Simulation summary

At the PBEsol on HSE06 geometries level, Cr on a lattice site in C (space group Fd-3m) (charge -1, spin 1/2, about D2d symmetry, nucleus: C with 4 C at 1.50 to 1.56 Å, 2.56 Å from the atom with the most spin, mean of 4 alike) shows a ¹³C Fermi contact term a of 37.2 MHz, an anisotropic ¹³C HFC A_aniso (A∥ = A_iso + 2A_aniso) of 2.10 MHz and a spin density integrated over the atom's Voronoi cell of 0.016 electrons.
According to DD-PBE0 on HSE06 geometries, N at an interstitial site complexed with a Ti-on-Si substitution in 4H-SiC (4H polytype, charge 0, spin 1/2, on the quasi-cubic site of Si, about Cs symmetry, nucleus: C with 4 Si at 1.85 to 1.90 Å, 2.56 Å from the atom with the most spin, mean of 2 alike) has a ¹³C Fermi contact term a of 18.8 MHz, an anisotropic ¹³C HFC A_aniso (A∥ = A_iso + 2A_aniso) of 3.74 MHz and a spin density integrated over the atom's Voronoi cell of 0.033 electrons.